Calculated properties

PBEsol+U gives the (10-10) facet of Rb2AgCoCl6 (P-3m1) (5.9 Å slab) (remark: doubtful: it includes the strain energy of another functional's geometry) a surface energy σ of 0.11 J/m².
EAM (force field) gives the (0001) surface of Ti3W4 (R-3m) (12.7 Å film) a surface energy σ of 3.50 J/m².
optB88-vdW gives a neutral vacancy on the sulfur sublattice (site 1 of 8) in NbW4S8Se2 (Cm) (30-atom simulation cell, with respect to the elemental phases) (remark: doubtful: it includes the strain energy of another functional's geometry) a ΔE_f of 3.38 eV.
HSE06 predicts that cadmium replacing antimony in Hf2Sb (I4/mmm) (1/16 substitution) has an energy of substitution of 1.58 eV.
mBEEF predicts that bismuth replacing selenium (site 3 of 3) in In4Se3S (P6_3mc) (1/18 substitution) (remark: doubtful: it includes the strain energy of another functional's geometry) has an energy of substitution of 2.30 eV.
r²SCAN predicts that a neutral vacancy on the gallium sublattice (site 1 of 3) in Sc2RhGa8 (P4/mmm) (cell size N_atoms = 33) has an average outward movement of the atoms coordinating the defect site of -0.036 Å and a maximum displacement of a host atom from its unrelaxed position of 0.123 Å.
HSE06 predicts that molybdenum replacing zirconium (3-fold site) in Zr3GeN2 (P6_3/mmc) (1/18 substitution) has a DOS within ~0.4 eV of E_F of 0.289 states/eV per atom.
HSE06 gives cadmium replacing silver (site 1 of 2) in Ag3Sn (I4/mmm) (1/24 substitution) a DOS within ~0.4 eV of E_F of 0.261 states/eV per atom.
LDA gives Fe6NiGaN2 (Fm-3m) a DOS within ~0.4 eV of E_F of 1.096 states/eV per atom, a spin polarisation in the vicinity of the Fermi level of -6.68 % and a maximum site-projected spin moment of 1.060 Bohr magnetons.
HISS gives the (11-20) surface of NaLi2LaP2 (P-3m1) (10.7 Å film) a calculated direct gap E_g,dir of 1.955 eV.
TM predicts that SrCaZr2O6 (I-42m) has a volume per atom of 13.6 Å³ per atom.
LDA predicts that Sn substituting for Al in W6IrAl (Pm-3) (1 in 4) (remark: doubtful: it includes the strain energy of another functional's geometry) has an energy of substitution of 1.56 eV.
LDA+U gives a neutral vacancy on the oxygen sublattice (4-fold site) in CaFeGaO4 (Cmcm) (cell size N_atoms = 28) (remark: doubtful: the moment doesn't fit the electron count, so bands are partly filled on this k-mesh) a net spin magnetisation per cell of 1.71 Bohr magnetons and a maximum site-projected spin moment of 4.070 Bohr magnetons.
r²SCAN+SOC predicts that Ba2Sc2Sb2P (I4/mmm) (remark: doubtful: it includes the strain energy of another functional's geometry) has an enthalpy of formation of -1.32 eV/atom.
r²SCAN gives tin replacing arsenic (site 3 of 4) in Ga4Al3As4Sb3 (P1) (1/8 substitution) an energy of substitution of 1.66 eV.
HSE06+D3(BJ) predicts that Sn substituting for Sb in In3SbTe6 (P21/m) (1 in 4) has a calculated electronic gap between occupied and empty levels of 0.000 eV.